First-principles data

According to DFT (LDA), a neutral gold-site vacancy (site 1 of 2) in tetragonal Ca8PdAu5 (space group I-4) (28-atom host supercell) has a density of states within about 0.4 eV of the Fermi level of 0.555 states/eV per atom. At the r2SCAN+rVV10 level, ordered ReO3-type FeZrF6 (remark: doubtful: the run may have ended in a false, metastable or unconverged electronic or spin state) shows a density of states within about 0.4 eV of the Fermi level of 0.502 states/eV per atom.